First-principles data

When the initial uptake of bis(ethylcyclopentadienyl)ruthenium after the inhibitor hexafluoroacetylacetone (enol) (100 Pa; a layer with a one-molecule gap in each cell wherever it stays) on pristine Ru(0001) against a methylated amorphous SiO$_{2}$ model of SiOCH bearing 2.8 Si-CH$_{3}$ and 1.4 OH groups per nm² (precursor pressure of 10 Pa) is calculated with transition-state theory on r²SCAN+rVV10 (no better than guessing on published processes) (remark: this method missed its lab check on sticking probabilities; first steps on ideal surfaces, not a film's selectivity; one patch of a glass that a learned potential made; the limits are for a further step that takes 1 s or no time; the slab may have a lower form; this approach missed its lab check on selectivity; uptake on Ru(0001) may be too high; uptake on SiOCH may be too high), the lower limit of log10 of the uptake-rate ratio Ru(0001)/SiOCH at 150 °C is 18.8 and the orders of magnitude by which uptake on Ru(0001) is faster than on SiOCH at 150 °C, upper limit is 22.8.